According to HSE06 on r2SCAN geometries, a Ga atom (neighbours O at 1.86, 1.87, 1.88 and 1.89 Å; nearest metal Ga at 3.10 Å; 4.35 Å from the defect) at an O vacancy with one H 3.7 Å away (charge 0; as H on metal; the missing O was bonded to 2 In and 1 Ga; the metals nearest to the vacant site are In at 2.0 Å, Zn at 2.2 Å, Zn at 2.6 Å, Zn at 2.7 Å and Ga at 2.9 Å) in amorphous InGaZnO<sub>4</sub> generated with a cooling rate of 270 K/ps (remark: not checked against measurements; a learned potential made the glass; it may ionize in a larger cell; this method's Ga and In couplings were 30 to 70% too small in two measured radicals; the isotropic part lacks core polarization) has an a<sub>iso</sub> for ⁶⁹Ga of 43.9 MHz, a smallest-magnitude principal value of the ⁶⁹Ga hyperfine tensor of 42.5 MHz, a ⁶⁹Ga hyperfine tensor eigenvalue of second-largest magnitude of 42.8 MHz and a largest-magnitude principal value of the ⁶⁹Ga hyperfine tensor of 46.2 MHz. At the DFT-r2SCAN level, the metal with the most spin at an O vacancy (charge +1) in amorphous 2:3:1 indium-gallium-zinc oxide (remark: not checked against measurements; a learned potential made the glass; this method's Ga and In couplings were 30 to 70% too small in two measured radicals; the isotropic part lacks core polarization; such forms are almost never the stable ones; some sites may ionize in a larger cell) shows an isotropic ⁶⁹Ga hyperfine coupling, mean over 18 sites where that is Ga of 1831 MHz and a minimum ⁶⁹Ga A<sub>iso</sub> over 18 sites where that is Ga of 820 MHz.